Calculated properties

Al<sub>7</sub>P<sub>2</sub>As<sub>3</sub>Sb<sub>2</sub> (space group R3m, No. 160), neutral Al vacancy (V<sub>Al</sub>) (site 4 of 7), 56-atom supercell; rMS-RPBEl (remark: doubtful: the moment doesn't fit the electron count, so bands are partly filled on this k-mesh); total magnetization of the cell: 1.447 μ_B; highest spin magnetic moment among all atomic sites: 0.172 μ_B
BaNiO3 (space group P63mc), (11-20) surface, 5.6 Å film; DFT-PBEsol; IP: 4.44 eV